Computed values

We ran RPBE//r2SCAN+rVV10 on the reaction O-Hf(C5H5)(NMe2)2* + H → O-Hf(C5H5)(NMe2)* + HNMe2 (ligand's removal by a hydrogen atom; following O-H* + HfCp(NMe2)3 → O-Hf(C5H5)(NMe2)2* + HNMe2; the grafted Hf is bonded to one O of the surface) on α-cristobalite SiO2(101) with 4.9 single Si-OH groups per nm² (1.63 nm² cell) (remark: not checked against measurements; the surface has already gained unpaired spins) and found that its adsorption energy before reaction (negative if bound) is -0.30 eV.

When the reaction O-H* + InMe3 → O-InMe2* + CH4 (first ligand exchange) on Si(100)-(2×1), with one OH and one H on each dimer, and every OH on the same side of the row (1.18 nm² cell) is calculated with HSE06-D3(BJ)//r2SCAN+rVV10 with a ωB97M-V cluster correction (remark: not checked against measurements), the adsorption energy before reaction (negative if bound) is -0.96 eV, the reaction energy (from the separated reactants to the separated products) is -1.81 eV, the reaction energy (from the separated reactants to the adsorbed products, before desorption) is -1.97 eV and the desorption energy of the gaseous product is 0.16 eV.